DFT results

At the r²SCAN+rVV10//rev-vdW-DF2 level, the loss of F from Al(N(CH3)2)F* to form Al(N(CH3)2)* and F* on the mixed Al/Ni termination of NiAl(110) (remark: this method puts whole depositions too far uphill) shows a reaction energy (each species adsorbed separately) of 1.24 eV.

At the RPBE on r²SCAN+rVV10 geometries level, an isolated Na atom on suspended defect-free graphene, strained 6% biaxially in tension (remark: not checked against measurements) shows a barrier to pass through the sheet from where it lands of 10.99 eV.

According to r²SCAN-D4//ωB97X-D3(BJ), the gas-phase dissociative ionization e⁻ + Al(allyl)Me2 → AlMe2 + allyl⁺ + 2 e⁻ (remark: not checked against measurements) has a thermochemical threshold energy at 0 K of 10.98 eV.

According to r2SCAN meta-GGA, SiC (No. 186) (4H polytype, in shear on (0001) along [2-1-10], other stresses relaxed) has a distance between the Si-C neighbours that the load stretches most (at 17.5% shear strain) of 1.949 Å, a distance between the Si-C neighbours that the load stretches most (at 21% shear strain) of 1.963 Å, a distance between the Si-C neighbours that the load stretches most (at 24.5% shear strain) of 1.977 Å, a distance between the Si-C neighbours that the load stretches most (at 28% shear strain) of 1.990 Å, a distance between the Si-C neighbours that the load stretches most (at 31.5% shear strain) of 1.999 Å and a distance between the Si-C neighbours that the load stretches most (at 33.2% shear strain) of 2.002 Å.

According to r2SCAN meta-GGA, an In atom (bonded to 6 O; 3.93 Å from the defect) at interstitial H (charge -1; as H on metal; nearest metals Ga at 1.6 Å, Zn at 1.8 Å, Zn at 2.9 Å, Zn at 3.2 Å and Zn at 3.3 Å) in InGaZnO4 in the amorphous phase (remark: such values missed their lab check, which had only other elements; a learned potential made the glass; the structure isn't a minimum in HSE06; usually not the lowest form at this charge) has a quadrupole coupling C_Q of ¹¹⁵In of 119 MHz and a field-gradient asymmetry η of 0.89.

According to rev-vdW-DF2, a vacancy of S beside a vacancy of S across the layer in free-standing monolayer GeS (puckered) (remark: such values missed their lab check) has a transition level above valence band (0/-1) of 1.39 eV, a transition level below conduction band (0/-1) of 0.27 eV and a transition level relative to the vacuum level (0/-1) of -3.77 eV.

At the transition-state theory on rev-vdW-DF2//r²SCAN+rVV10 level, the reaction MoCp2H2 → MoH(C5H5)2* + H* (MoCp2H2 = bis(cyclopentadienyl)dihydridomolybdenum) at a full inhibitor layer of (dimethylamino)trimethylsilane (bound by SiMe3(NMe2) → SiC5H14N* + ½ H2; 2.0 per nm²) on bare Mo(110) slab (1.54 nm² cell, gas at 10 Pa) (remark: not checked against measurements; from a constrained structure, not a true saddle; the inhibitors move aside, over an unknown barrier; the top may be a constrained point on the way into the layer; with estimated vibrations) shows a log10 of the rate constant of the reaction from the adsorbed state in s⁻¹ (250 °C) of 2.4.

According to LAK on r²SCAN geometries, an In atom (neighbours O at 2.10, 2.16, 2.17, 2.20, 2.25 and 2.39 Å; nearest metal In at 3.01 Å; 2.65 Å from the defect) at interstitial H (charge 0; as H on metal; nearest metals Zn at 1.7 Å, In at 2.2 Å, Zn at 2.3 Å, In at 2.6 Å and Zn at 2.9 Å) in In-Zn-O in the amorphous phase (In:Zn at. ratio 1:1) (remark: a learned potential made the glass; the structure isn't a minimum in HSE06; the isotropic part lacks core polarization; this form is never the stable one in HSE06) has an isotropic ¹¹⁵In hyperfine coupling of -80.9 MHz, a principal ¹¹⁵In hyperfine value (smallest in size) of -78.7 MHz, a principal ¹¹⁵In hyperfine value (middle in size) of -80.6 MHz and a principal ¹¹⁵In hyperfine value (largest in size) of -83.4 MHz.

At the rev-vdW-DF2 level, RhCl(CO)2 adsorbed on Rh(111) (remark: this method missed its lab check) shows an adsorption energy (negative if bound) of -3.58 eV and a formation energy (against Rh(s), CH4(g), H2O(g), HCl(g) and H2(g)) of 1.46 eV.

According to r²SCAN-D4//PBE0-D3(BJ), the gas-phase reaction WCl5(NHtBu) → WCl5 + NHtBu (remark: not checked against measurements; spin-orbit coupling is treated only roughly) has a bond dissociation enthalpy at 298 K of 212.6 kJ/mol.

At the r²SCAN+rVV10 level, an unsupported (111) nanosheet comprising 3 cationic layers of orthorhombic Pca21-HfO2 (polar axis c, with 4 H2O taken up on each face and 1 × (H⁺ taken off on the positive face and H⁺ added on the negative face) per 45 Å² cell) (remark: not checked against measurements) shows an effective coordination number in cation layer 1 (counted from the polarization's positive face) of 6.8, an effective coordination number in cation layer 2 (counted from the polarization's positive face) of 6.7 and an effective coordination number in cation layer 3 (counted from the polarization's positive face) of 6.7.

At the ωB97M-V//ωB97X-D3(BJ) level, ReI5⁻(g) → ReI4(g) + I⁻(g) (remark: not checked against measurements; far from the other functionals) shows a dissociation energy at 0 K of 2.37 eV.

At the transition-state theory on r²SCAN+rVV10 level, the reaction O-H* + MoO2Cl2 → O-MoO2Cl* + HCl (first ligand exchange) on hydroxylated monoclinic ZrO2(-111), with 4.5 bridging OH per nm² (1.33 nm² cell) (remark: this method missed its lab check on barriers) shows a log10 of the rate constant of crossing the barrier in s⁻¹ (from the adsorbed state, 100 °C) of 6.6, a log10 of the rate constant of crossing the barrier in s⁻¹ (from the adsorbed state, 200 °C) of 7.9, a log10 of the rate constant of crossing the barrier in s⁻¹ (from the adsorbed state, 300 °C) of 8.7 and a log10 of the rate constant of crossing the barrier in s⁻¹ (from the adsorbed state, 400 °C) of 9.3.

According to r2SCAN meta-GGA, a free-standing [001] nanowire (d = 0.62 nm) of RhSi (No. 62) (14 atoms per repeat, as Rh7Si7) has a share of the bulk's bonds lost in the ideal cut (bonds of up to 2.89 Å) of 39 % and a share of undercoordinated atoms in the ideal cut of 100 %.

According to r²SCAN+rVV10, an unsupported (100) nanosheet comprising 2 cationic layers of orthorhombic Pca21-Hf0.5Zr0.5O2 (polar axis c, Hf and Zr in alternate planes, with 2 H2O taken up on each face per 26 Å² cell) (remark: not checked against measurements) has a mean bond length of O bound to 2 cations (at the polarization's negative face) of 2.01 Å, a mean Bader charge of O bound to 2 cations (at the polarization's negative face) of -1.26 e, a mean bond length of O bound to 3 cations (at the polarization's negative face) of 2.14 Å, a mean Bader charge of O bound to 3 cations (at the polarization's negative face) of -1.34 e, a mean bond length of O bound to 4 cations (at the polarization's negative face) of 2.18 Å and a mean Bader charge of O bound to 4 cations (at the polarization's negative face) of -1.33 e.

According to ωB97M-V//ωB97X-D3(BJ), the reactant complex (RC) for Zn(C2H5)2 + CH3CH(CH3)OH → Zn(CH3CH(CH3)O)(C2H5) + C2H6 (protolysis, gas phase) (singlet) (remark: not checked against measurements) has an enthalpy at 298 K relative to the separated reactants of -32.8 kJ/mol.

At the rev-vdW-DF2//r²SCAN+rVV10 level, the reaction [C5H7O2]* + Mo(C6H6)2 → [C5H7O2]Mo(C6H6)* + C6H6 at a full inhibitor layer of acetylacetone (enol) (bound by Hacac + NH2* → C5H7O2* + NH3; 3.4 per nm²) on a-Si3N4 with an areal density of 4.3 per nm² for NH2 and 4.3 per nm² for NH (1.16 nm² cell) (remark: not checked against measurements; a structure isn't fully relaxed; its edge-sharing tetrahedra may be unusually reactive; one patch of a glass that a learned potential made; the slab has a lower form) shows a reaction energy (from the separated reactants to the adsorbed products) of 0.68 eV and a reaction energy (from the separated reactants to the separated products) of 1.11 eV.

At the ωB97M-V//PBE0-D3(BJ) level, the gas-phase reaction AlCl2(NHMe) → AlCl2 + NHMe (remark: not checked against measurements) shows a bond dissociation enthalpy at 298 K of 420.6 kJ/mol, a Gibbs energy of reaction at 298 K and 1 bar of 369 kJ/mol, a Gibbs energy of reaction at 500 K and 1 bar of 333 kJ/mol and a Gibbs energy of reaction at 700 K and 1 bar of 298 kJ/mol.

According to HISS, oxygen interstitial in a-In2O3 (at a site where it rests at charge 0 as a peroxide ion, with O bonded to In at 2.21 Å, In at 2.45 Å, In at 2.57 Å, and O bonded to In at 2.18 Å, In at 2.23 Å) (remark: a learned potential made the glass; not checked against measurements, and a related check on crystals missed; a single hole may be bound too weakly; one site in one model; a lower form of another sort isn't counted) has an effective correlation energy U of -1.39 eV.

At the r²SCAN+rVV10 level, calcium-doped ZrO2 in the polar Pca2_1 phase, Ca on 3.12% of cation sites with compensating V_O on 1.56% of O sites ((001) film at -3% biaxial strain, one quasi-random Zr31CaO63 cell, uniform polarization reversal through the tetragonal structure) (remark: this method missed its lab check; real films switch at far lower fields) shows an intrinsic coercive field from the path's steepest slope (forward) of 8.7 MV/cm and an intrinsic coercive field from the path's steepest slope (backward) of 8.1 MV/cm.

At the PBEsol (partly with r²SCAN force constants) + T-matrix and Boltzmann transport level, Er on Ga's site in wurtzite GaN (P63mc) (neutral, 1e20 defects/cm³, averaged over directions) (remark: the same calculation in r2SCAN missed its lab check; from a small supercell, whose images affect the defect strongly) shows a reduction of the lattice thermal conductivity at 300 K of 58 % and an added thermal resistivity at 300 K of 6.1 m K/kW.

At the DFT (PBEsol) level, interstitial H at the coincidence interface of Si-terminated CoSi2(111) with bcc Ta(110) (one solute atom per 1.22 nm², matched at 5:8 surface cells, rotated by 24.7°, Ta strained by 0.5% and -1.5%) (remark: not checked against measurements; an idealized interface, with no sites tried inside the Ta) shows a segregation energy from an interstitial site in bulk CoSi2 (negative if bound) (most stable site) of -1.14 eV.

At the transition-state theory on ωB97M-V//r²SCAN+rVV10 level, the reaction Cl* + H* → HCl(g) (recombinative desorption; both atoms leave one Ge atom) with both atoms from the first of two neighbouring top atoms that aren't dimerised (GeH-Cl and GeH-H) on hydrogen-passivated (2×1) reconstruction of the silicon (001) surface, outside the reaction site (2.36 nm² cell) (remark: r2SCAN+rVV10 missed its lab check on barriers) shows a log10 of the rate constant of crossing the barrier in s⁻¹ (400 °C) of -2.1, a log10 of the rate constant of crossing the barrier in s⁻¹ (600 °C) of 1.6, a log10 of the rate constant of crossing the barrier in s⁻¹ (800 °C) of 3.9 and a log10 of the rate constant of crossing the barrier in s⁻¹ (1000 °C) of 5.5.

At the r2SCAN meta-GGA level, a Zn atom (bonded to 4 O; 3.16 Å from the defect) at interstitial H (charge +1; as a hydroxyl; nearest metals Zn at 2.3 Å, Ga at 2.4 Å, Ga at 2.7 Å, Zn at 2.8 Å and Zn at 3.2 Å) in amorphous mixed oxide of indium, gallium and zinc in the atomic proportions 1:1:4 (remark: not checked against measurements; a learned potential made the glass; includes a lasting rearrangement of the glass; without the cell's charged background, about 0.2 eV higher per unit of positive charge; with the core hole its sign may differ) shows an initial-state Zn 1s binding-energy shift (relative to its element's mean in the defect-free film) of -0.10 eV and an initial-state Zn 1s binding-energy shift (relative to the same atom without the defect) of -0.03 eV.

At the r2SCAN meta-GGA level, an O atom (bonded to 1 In and 2 Zn; 3.77 Å from the defect) at an O vacancy (charge 0; the missing O was bonded to 2 In and 2 Zn; nearest metals Zn at 1.5 Å, In at 1.9 Å, In at 2.4 Å, Zn at 2.6 Å and Zn at 3.0 Å) in amorphous In-Zn oxide (In:Zn = 1:3) (remark: such values missed their lab check; a learned potential made the glass; it may ionize in a larger cell; includes a lasting rearrangement of the glass) shows a quadrupole coupling C_Q of ¹⁷O of 3.58 MHz and a field-gradient asymmetry η of 0.39.

At the r2SCAN meta-GGA level, one B atom captured by the Rh monovacancy in RhAl (No. 221) (B next to 8 Al and 6 Rh) shows a shortest B-Al distance of 2.48 Å, a shortest B-Rh distance of 3.03 Å and a distance of B from the nearest ideal Rh site (a vacated one) of 0.00 Å.

According to r2SCAN meta-GGA, an H atom (of a hydroxyl; nearest O at 0.976 and 2.07 Å; its O has In at 2.24 Å (which has 6 O), In at 2.28 Å (5 O), In at 2.29 Å (6 O)) at interstitial H (charge -1; as a hydroxyl; nearest metals In at 2.6 Å, In at 2.7 Å, Ga at 2.8 Å, In at 2.8 Å and In at 3.0 Å) in amorphous In-Ga oxide (In:Ga = 1:1) (remark: such values missed their lab check, which had only other elements; a learned potential made the glass; the structure isn't a minimum in HSE06; metals trap two of the electrons, and in HSE06 such forms are almost never as stable as charge +1; includes a lasting rearrangement of the glass) has a quadrupole coupling C_Q of ²H of 0.266 MHz and a field-gradient asymmetry η of 0.03.

At the HSE06 hybrid DFT level, a vacancy of O next to a vacancy of O in α-quartz SiO2 (P3221) (charge +1, spin 1/2, about C1 symmetry, nucleus: O with 2 Si at 1.61 to 1.64 Å, 3.35 Å from the atom with the most spin) (remark: this charge is never the stable one) shows an isotropic ¹⁷O hyperfine coupling a of -23.8 MHz, an axial ¹⁷O hyperfine coupling b (A∥ = a + 2b) of -4.48 MHz, a quadrupole coupling eQVzz/h of ¹⁷O of -5.10 MHz, a field-gradient asymmetry η of 0.32, a net spin on the atom (in its Voronoi cell) of 0.028 electrons and a net s spin on the atom (in its PAW sphere) of 0.003 electrons.

At the B2GP-PLYP-D3(BJ)//ωB97X-D3(BJ) level, the gas-phase dissociative electron attachment e⁻ + Hf(OMe)4(CO) → Hf(OMe)3(CO) + OCH3⁻ (remark: not checked against measurements) shows a thermochemical threshold energy at 0 K of 3.06 eV.

According to r2SCAN meta-GGA, Mo substituting for Ru at the I2 intrinsic stacking fault on (0001) in Ru (No. 194) (remark: not checked against measurements) has a segregation energy (on the site nearest the fault plane, negative if bound) of -0.050 eV.

According to rev-vdW-DF2, an ordered monolayer of the aminosilane C16H21NSi (O-H* + R-SiMe2(NMe2) → O-SiMe2R* + HNMe2, R = biphenyl-4-yl) on α-Al2O3(0001) hydroxylated to 15.3 bridge-bonded OH per nm² (2.56 molecules per nm², 2 per cell) (remark: this kind of calculation missed its lab check) has a monolayer thickness (from the uncoated surface's top atom to the molecules', not counting H) of 7.9 Å.

According to r²SCAN + T-matrix, Hf_B in cubic BAs (charge +1, Hf relaxed off the site) (remark: not checked against measurements) has a resonant phonon-scattering frequency of 2.2 THz.